Simulation summary

ScBi2AlO6 (R3), +2% biaxial strain in the (0001) plane by SevenNet-l3i5 (machine-learned potential) => E(ε) − E(0) 9.209 meV/atom, mean in-plane stress (negative in compression) 5.596 GPa
Mg₃Zn₅O₈ (Pm, monoclinic), -1% uniaxial strain along [001] by MACE-MPA-0 (machine-learned potential) => E(ε) − E(0) 0.414 meV/atom, σ_uniaxial (tensile > 0) -1.072 GPa
ZrHfO₄ (I4̄m2, tetragonal), -1.5% biaxial strain in the (001) plane by PBEsol => E(ε) − E(0) 5.526 meV/atom, mean in-plane stress (negative in compression) -4.072 GPa
Zr₂Br₅Cl₃ (P1, triclinic), -1.2% biaxial strain in the (010) plane by LDA => E(ε) − E(0) 1.074 meV/atom, mean in-plane stress (negative in compression) -0.528 GPa
zinc-blende InSb, +2% uniaxial strain along [110], other dimensions held by PBE => E(ε) − E(0) 2.874 meV/atom, σ_uniaxial (tensile > 0) 1.259 GPa
Cs3Cl2Br (Immm), -1.2% uniaxial strain along [100] by PET-MAD-S 1.6 (machine-learned potential) => E(ε) − E(0) 0.223 meV/atom, σ_uniaxial (tensile > 0) -0.132 GPa
WMo (Ama2, orthorhombic), +1.2% uniaxial strain along [010] by EAM (force field) => E(ε) − E(0) 2.249 meV/atom, σ_uniaxial (tensile > 0) 3.647 GPa
In₂Ga₂AlAs₅ (Cm, monoclinic), +0.5% uniaxial strain along [001] by PBEsol => E(ε) − E(0) 0.112 meV/atom, σ_uniaxial (tensile > 0) 0.314 GPa
W₄S₃Se₅ (P3m1, trigonal), +3% biaxial strain in the (0001) plane, other dimensions held by GFN1-xTB (tight binding) => E(ε) − E(0) 20.97 meV/atom, mean in-plane stress (negative in compression) 5.858 GPa
YTaO₄ (P2₁, monoclinic), +1.12% shear strain between [001] and [010] by PET-MAD-S 1.6+D3(BJ) (machine-learned potential) => E(ε) − E(0) 0.318 meV/atom, shear stress 0.828 GPa
trigonal Te (P3121), -1.5% biaxial strain in the (11-20) plane by PBE+D3(BJ) => E(ε) − E(0) 4.280 meV/atom, mean in-plane stress (negative in compression) -1.474 GPa
Ru₂CuAl₆ (C2/m, monoclinic), +4.5% shear strain between [010] and [100] by PET-MAD-S 1.6 (machine-learned potential) => E(ε) − E(0) 10.68 meV/atom, shear stress 5.556 GPa
TaNbCo₄ (R3̄m, rhombohedral), +1.5% biaxial strain in the (0001) plane by PBEsol (remark: doubtful) => E(ε) − E(0) 7.988 meV/atom
CdI2-type SnSe₂, +1.5% shear strain between [1-100] and [11-20] by MACE-MPA-0+D3(BJ) (machine-learned potential) => E(ε) − E(0) 0.543 meV/atom, shear stress 0.452 GPa
Ir₃Ge₇ (Im3̄m, cubic), +1% uniaxial strain along [001] by PET-MAD-S 1.6 (machine-learned potential) => E(ε) − E(0) 0.991 meV/atom, σ_uniaxial (tensile > 0) 1.816 GPa
SiGe (Imm2, orthorhombic), +2% biaxial strain in the (001) plane, other dimensions held by Tersoff (force field) => E(ε) − E(0) 10.74 meV/atom, mean in-plane stress (negative in compression) 3.886 GPa
ScIn₂GaN₄ (Cmmm, orthorhombic), +1.2% biaxial strain in the (001) plane by PBE => E(ε) − E(0) 2.648 meV/atom, mean in-plane stress (negative in compression) 2.967 GPa
Li₂HfO₃ (C2/m, monoclinic), +2% biaxial strain in the (001) plane by PET-OMAD-S (machine-learned potential) => E(ε) − E(0) 8.129 meV/atom, mean in-plane stress (negative in compression) 5.936 GPa
SiSn (Cm), -2% uniaxial strain along [010] by GFN1-xTB (tight binding) => E(ε) − E(0) 2.553 meV/atom, σ_uniaxial (tensile > 0) -1.293 GPa
corundum-type Cr₂O₃, -0.75% uniaxial strain along [0001] by rigid-ion Morse (force field) => E(ε) − E(0) 0.439 meV/atom, σ_uniaxial (tensile > 0) -1.899 GPa
BiCl₃, atomically thin sheet, -2.4% biaxial strain in its plane by PBEsol => E(ε) − E(0) 4.019 meV/atom, average in-plane stress (tensile positive) -0.450 N/m
NiAs-type NiTe (P6₃/mmc, hexagonal), -0.5% biaxial strain in the (0001) plane by SevenNet-l3i5 (machine-learned potential) => E(ε) − E(0) 0.457 meV/atom, mean in-plane stress (negative in compression) -0.794 GPa
Li2CdSiS4 (I-4), -3% uniaxial strain along [001], other dimensions held by PBE => E(ε) − E(0) 3.461 meV/atom, σ_uniaxial (tensile > 0) -1.753 GPa
Ru₂Rh₃CoAl₆ (Pmmm, orthorhombic), -1% uniaxial strain along [001] by MACE-MPA-0 (machine-learned potential) => E(ε) − E(0) 1.273 meV/atom, σ_uniaxial (tensile > 0) -3.078 GPa